Crystal  Case  Theory  Ru–H bond length [Å]  Smallest bond length d(Ru–Ru) [Å]  max. Ru-Ru bond distance [Å]
Ru(0001) with 1 ML of H in fcc sites  surface Ru atom (bonded to H and 12 Ru; 2.1 Å below the adsorbate-free surface's top heavy atom; one of 3 alike) beside adsorbed atomic S, adsorbed at an areal density of 0.99/nm²  r²SCAN+rVV10  1.95  2.59  2.75